α-cristobalite SiO2(101) surface with 4.9 single silanol groups per nm², band of the Hf-O stretch of OH bonded to Hf and Zr (one mode per cell) at the reacting site after the step Zr-O-H* + HfCl4 → Zr-O-HfCl3* + HCl (earlier: ZrCl4 binds at O-H and loses Cl as HCl, then H2O replaces the grafted group's Cl with OH, releasing HCl (three times)), cell area 1.6 nm²
functional: rev-vdW-DF2
remark: not checked against measurements; the product may have lower forms; less sure, as it couples to atoms that were held
IR intensity per cell with the field normal to the surface: 4.0 km/mol